## rhombohedral barium metatitanate, phosphorus incorporated on the oxygen sublattice (P(O)), chemical potentials referenced to the elemental phases
HSE06 results
remark: not checked against measurements
formation energy ΔE_f with the Fermi level at the center of the bandgap: 3.99 eV
ground-state defect charge for E_F − E_V = E_g/2: 5 e
ΔE_f(q = +5) with the Fermi energy at the VBM: -6.41 eV
ΔE_f(q = +3) with the Fermi energy at the VBM: -1.12 eV
ΔE_f(q = -1) with the Fermi energy at the VBM: 10.32 eV

## amorphous In-Ga mixed oxide with a molar In-to-Ga ratio of 1:5, O atom (bonded to 1 In and 2 Ga at 1.83 to 2.18 Å), sample 3, generated by quenching, no defect introduced
r²SCAN results
remark: such values missed their lab check; a learned potential made the glass
electric quadrupole coupling constant C_Q of the O-17 nucleus: 5.93 MHz
η (EFG): 0.58

## gaseous GaHBr, name: bromohydridogallium
binary-encounter-Bethe (BEB) theory on G0W0 levels//ωB97X-D3(BJ) results
remark: not checked against measurements
electron ionization (EI) cross-section peak energy: 61 eV

## gas-phase adduct of WCl5 with H2O2 preceding protonolysis to W(OOH)Cl4 and HCl, S = 1/2
ωB97X-D3(BJ) results
d(W–Cl) for the bond broken by the reaction: 2.35 Å
Mayer bond order of the W–Cl bond broken in the reaction: 0.96
d(H–O) for the bond broken by the reaction: 0.98 Å
Mayer bond order of the H–O bond broken in the reaction: 0.92
W-O bond distance (bond that forms during the reaction): 2.29 Å
Mayer bond index of the W-O bond that the reaction creates: 0.37

## bare Si(111), with adatoms and rest atoms (2×2), surface Si atom (bonded to H and 3 Si; 1.2 Å below the adsorbate-free surface's top heavy atom) beside reacted HF (split into F (on Si) and H (on Si)), coverage 0.65 per nm²
r²SCAN+rVV10 results
remark: the real surface's full reconstruction is left out; other products may be lower
internuclear distance of the silicon-hydrogen bond: 1.50 Å
Si-Si bond length (min): 2.38 Å
d_max(Si–Si): 2.40 Å

## polar orthorhombic ZrO2 (space group 29) with cation-site Ho at 12.5% and compensating O vacancies on 3.12% of the O sublattice, zero stress, single Zr28Ho4O62 SQS, single domain, axis 1 ∥ long axis, axis 3 ∥ P (fluorite reference)
PBEsol results
remark: not checked against measurements; a more distorted form of the stress-free polar phase is lower
elastic constant C44: 67 GPa
elastic constant C55: 66 GPa
elastic constant C66: 95 GPa

## interstitial C near the a-HfO2/a-InGaZn4O7 interface, 1.1 Å into the amorphous InGaZn4O7 from interface 2, bonded to 3 O at charge +4, bonded to 1 In + 2 O at charge 0, Fermi level at the VBM of amorphous InGaZn4O7, against graphite
HSE06 results
remark: one site in one model; its depth differs with its charge; not checked against measurements
formation energy (q = +3): -5.25 eV
formation energy (q = +2): -3.18 eV

## the gas-phase ligand exchange Rh(EtCp)(chd) + AlH3 → RhH(chd) + AlH2(EtCp), chd: 1,3-cyclohexadiene
ωB97M-V//ωB97X-D3(BJ) results
Eckart-barrier tunneling enhancement factor at the highest saddle point at 100 °C: 1
Eckart-barrier tunneling enhancement factor at the highest saddle point at 200 °C: 1
Eckart-barrier tunneling enhancement factor at the highest saddle point at 300 °C: 1
Eckart-barrier tunneling enhancement factor at the highest saddle point at 400 °C: 1

## O-covered InP(110) at a coverage of 8.2 O atoms/nm², starting from the clean surface, reaction 1/2 O2(g) → O(surface), periodic surface cell, 1.47 nm² in area
RPBE//r²SCAN+rVV10 results
remark: r2SCAN+rVV10 missed its lab check on metals; a rebuilt layer, which a real surface needn't reach
cumulative average reaction energy up to this coverage, starting from zero: -2.65 eV
ΔE_r averaged over the coverage interval starting at 4.1 nm⁻² and ending at this coverage: -2.72 eV

## iridium(IV) oxide in P42/mnm, gold diffusion via vacancies, substitutional on the Ir site, paired with an Ir vacancy, chemical potentials limited by the elemental phases or spontaneous vacancy formation, competing compounds neglected
r²SCAN results
remark: this method missed its lab check; a structure wasn't relaxed in its final electronic state; diffusion in real samples may be far faster
activation energy of diffusion with equilibrium vacancies, Ir-rich: 8.34 eV
activation energy of diffusion with equilibrium vacancies, O-rich: 5.48 eV

## amorphous Ga-Zn oxide (Ga:Zn = 1:2), O atom (bonded to 2 Ga and 1 Zn; 3.37 Å from the defect) at an O vacancy holding two H (charge +2; as one H on metal and a hydroxyl; the missing O was bonded to 2 Ga and 1 Zn; nearest metals Ga at 1.9 Å, Ga at 1.9 Å, Ga at 2.9 Å, Zn at 3.0 Å and Zn at 3.3 Å)
HSE06 on r²SCAN geometries results
remark: such values missed their lab check; a learned potential made the glass
electric quadrupole coupling constant C_Q of the O-17 nucleus: 5.11 MHz

## a perfect crystal of bcc Mo, pulled normal to (332) at 0 K with the lateral lattice held and no shear, in its smallest cell, which allows no slip, tension positive
PBEsol results
normal component of stress at 33.75% extension: 46.5 GPa
normal component of stress at 34.5% extension: 46.4 GPa
normal component of stress at 36% extension: 46.2 GPa
normal component of stress at 39% extension: 45.8 GPa
normal component of stress at 42% extension: 45.4 GPa

## quartz-type germanium(IV) oxide, pair made of aluminum incorporated on the germanium sublattice and yttrium incorporated on the germanium sublattice (Al(Ge)–Y(Ge)), charge 0, atom: Al with 4 O at 1.70 to 1.87 Å, part of the defect
r²SCAN results
Al Bader charge q (ground state): 2.49 e

## CCHCC on the θ-CuAl2(101) surface terminated by Al and Cu
rev-vdW-DF2 results
shortest C–Al bond length between adsorbate and surface: 1.98 Å
shortest C–Cu bond length between adsorbate and surface: 2.03 Å
longest C-C bond length in the adsorbate: 1.44 Å
d(C–H) in the adsorbate: 1.10 Å

## hydroxylated α-Al2O3(0001), with 15.3 bridging OH per nm², O atom (bonded to C and Ti; accepting an H bond from O; one of 4 alike) of intact adsorbed Ti(OEt)4, coverage 0.73 per nm²
r²SCAN ΔSCF on r²SCAN+rVV10 geometries results
remark: its lab check passed, but had no case like this
O 1s binding energy (referenced to the vacuum level of the adsorbate-free surface, calibrated to one measured line): 535.87 eV
O 1s CLS relative to the substrate component: 1.63 eV
initial-state term of ΔE_B(O 1s) relative to the substrate line: 1.91 eV
final-state (screening) contribution to the O 1s binding energy shift from the substrate line: -0.28 eV

## reaction HI* → H* + I* on Ru(0001) precovered with 2.5 acac per nm², 1.59 nm² cell, acac: acetylacetonate
harmonic transition-state theory on rev-vdW-DF2 results
remark: this method missed its lab check on clean surfaces' barriers; the layer rearranges into a higher form than its reference, and a lower one may exist; a lower path, on which other bonds change too, may exist; any barrier to entering the layer is left out; the saddle is mainly another motion than the bond's breaking
log10(s_r) at 300 °C, with s_r the reactive sticking coefficient without blocking by the layer: -2.1